First-principles data

Q: What does GGA-PBEsol give for ordered Mg₀.₅Cd₀.₅SnP₂ (I-4) (remark: doubtful)?
A: The static dielectric constant ε_0 is 13.5.

Q: What does GGA-PBEsol give for CsRbLi3I5 (Cm)?
A: The static dielectric constant ε_0 is 8.7.

Task: estimate the r2SCAN+D4 result for potassium hexafluorobromate (R-3) (keeping the KClF₆ lattice).
Answer: static dielectric constant ε_0 7.1

Q: What does r2SCAN+D3(BJ)-ATM give for BaCaOS (P6₃mc)?
A: The static dielectric constant ε_0 is 9.3.

Q: What does r2SCAN+D3(BJ)-ATM give for Na₂SnCl₄F₂ (C2/m)?
A: The static dielectric constant ε_0 is 6.2.

Task: estimate the GGA-PBEsol result for K2SnBr4 (C2/m).
Answer: static dielectric constant ε_0 14.9

Q: What does r²SCAN give for YAlF6 (Fm-3m) (on the lattice of YGaF6)?
A: The static dielectric constant ε_0 is 5.5.

Q: What does r²SCAN give for Sr₃Al₂As₄ (C2/c) (+1.5% (100) biaxial strain)?
A: The static dielectric constant ε_0 is 16.2.

Task: estimate the r²SCAN result for wurtzite zinc(II) selenide ([11-20] axis strained uniaxially by -0.5%).
Answer: static dielectric constant ε_0 9.2
Experiment gives unstrained ZnSe (F-43m) a static permittivity of 9.2 (300 K).

Q: What does r²SCAN give for ordered Sn₀.₇₅Ge₀.₂₅O₂ (P-4m2) (-1% (110) biaxial strain)?
A: The static dielectric constant ε_0 is 15.5.

Task: estimate the GGA-PBEsol result for AgRhSnS4 (Imma) (remark: doubtful).
Answer: static dielectric constant ε_0 14.7

Q: What does r²SCAN give for Cs₂ThPbS₄ (P2/m)?
A: The static dielectric constant ε_0 is 18.2.